Simulation summary

Cs2HgTaBr6 [Pmmn] by r²SCAN+rVV10 => volume per atom 40.6 Å^3/atom
YNi4Rh [Cmmm] by r2SCAN => unscreened Drude ħω_p 4.12 eV, unscreened plasma energy (minimum over polarisation directions) 3.81 eV, energy of the lowest plasmon mode 8.83 eV, −Re(ε)/Im(ε) at a wavelength of 633 nm 0.33, absorptance averaged over the solar spectrum in the opaque limit 34 %, VLT (10 nm film) 20 %
Y8BiSb5 [I-4] by r²SCAN+rVV10 => formation enthalpy -1.16 eV/atom
Sc11Ni4Al9 [Cmmm] by r2SCAN => real part of the dielectric constant at a wavelength of 633 nm -0.41, ε_2 at 633 nm 21
Sr7CaMn4Fe4O24 [R3m] by r²SCAN+U => shortest Fe–O distance 1.88 angstrom, shortest Mn–O distance 1.90 angstrom, shortest Ca–O distance 2.63 angstrom, shortest Sr–O distance 2.69 angstrom
Ba5Sb2P [C2/c] by HSE06 => theoretical E_g 0.09 eV
C16H10Br2F4N2 [P-1] by r²SCAN+rVV10 => electron effective mass 8.50 m_0
Pd8BBi2 [C2/m] by r2SCAN => per-atom electron population of the occupied Bi(6p) states 3.1, barycentre of the filled part of the Bi 6p band referenced to the Fermi energy -3.89 eV
Sr5Sb2OS [P4/mmm] by r²SCAN+rVV10 => shortest Sr–O distance 2.43 angstrom, shortest Sr–S distance 2.87 angstrom, shortest Sr–Sb distance 3.37 angstrom
Ti4IrPd3 [P4/mmm] by r2SCAN => density of states at the Fermi level with spin-orbit coupling 0.80 per eV per atom
Sc2Ni3Ge [P6_3/mmc] by r2SCAN => average Sc Bader charge 1.51 e, average Ni Bader charge -0.77 e, average Ge Bader charge -0.73 e
Ca4Ni2CuC5 [C2/m] by r2SCAN => λ_dip (reflectance) 470 nm, reflectivity at the dip wavelength 27 %